triclinic TiGeSn2S4Se4 (space group P1)
functional: r2SCAN+D3(BJ)
ρ: 4.728 g/cc
mean nearest-neighbour (NN) spacing: 2.442 Å
lattice parameter along the a axis: 7.015 Å
cell parameter along the b axis: 7.131 Å
c lattice constant: 7.327 Å
mean nearest-neighbour (NN) distance of germanium for a coordination number of 6: 2.584 Å

cubic Pt3Cd (space group Pm-3m), at the lattice parameters of Pt3In
functional: r2SCAN-L
remark: doubtful
DOS near EF (about ±0.2 eV): 0.984 states/eV per atom
mean magnitude of the group velocity on the Fermi surface: 3.963 10⁵ m/s

Ba2ScO3 (space group Immm), -0.75% uniaxial strain along [001]
functional: PBEsol
V/N: 17.9 Å³ per atom

Li2TaBiO6 (space group R3)
functional: LDA
V/N: 10.8 Å³ per atom